First-principles data

PbHfN2 (P3m1) / PBE+D3(BJ) (remark: doubtful: the cell is unstable against strain in DFT) / elastic tensor component C11 160.6 GPa / elastic tensor component C12 75.86 GPa / elastic tensor component C13 10.88 GPa / elastic tensor component C33 38.86 GPa / elastic tensor component C44 -11.35 GPa
Mn2AuSi (P4/mmm) / r²SCAN (remark: doubtful: it includes the strain energy of another functional's geometry) / enthalpy of formation -0.11 eV/atom
ordered InSe0.75S0.25, 2D form, strained +1.6% along both in-plane axes / r²SCAN / energy relative to the unstrained structure 4.028 meV per atom / average in-plane stress σ_2D (+ tensile, − compressive) 1.158 N/m / m_h* (harmonic average over directions) 4.363 m0
ordered Zr0.5Ti0.5Cl4 (P2), in the unit cell of HfZrCl8 / PBE0 / calculated E_gap 4.46 eV